First-principles data

When CoMo2NiPt3 (P63/mmc, #194) is calculated with r²SCAN, the average volume per atom is 15 Å^3/atom. We ran HSE06 on LiFeMoO4Cl (P21/m) and found that its ΔEf is -1.9 eV atom⁻¹. We ran r²SCAN on B4BeNb2V6 (I4/mcm, #140) and found that its net magnetic moment μ is 0.0 μ_B/atom. We ran r²SCAN on Ba3O5P2Sc2Zn2 (I4/mmm, #139) and found that its ΔEf is -2.5 eV atom⁻¹. When O2PtV (C2/m, #12) is calculated with r2SCAN+U, the crystal density is 10.14 g/cc, the signed distance to the hull of all other phases (positive above) is 150 meV per atom and the D(EF) is 0.11 per eV per atom. We ran r²SCAN on Ge3N4 (Cm) and found that its crystal density is 4.43 g/cc, its signed distance to the hull of all other phases (positive above) is 281 meV per atom and its energy of cohesion is 4.28 eV atom⁻¹. Measurements on Ge3N4 (rhombohedral, R-3) find a density of 5.25 g/cm³ (pycnometry). When Cs3N2Pr (Cmcm, #63) is calculated with r²SCAN (remark: 4f moments left out; the magnetic order is undecided), the net magnetic moment μ is 0.1 μ_B/atom. When Y2TaO5 (C2/m) is calculated with r²SCAN, the ΔEf is -3.5 eV atom⁻¹.